Calculated properties

With TASK, we obtain for near-interface V_O, amorphous HfO$_{2}$ on 1L WS$_{2}$ (3.0 Å into the amorphous HfO2 from interface 2, at a site bonded to 4 Hf) (remark: one site in one model; shallow levels aren't counted; a nearby site is lower; a lower state of another sort isn't counted; a lower structure may be missing) a charge state stable throughout the bandgap of single-layer WS$_{2}$ of 2 e.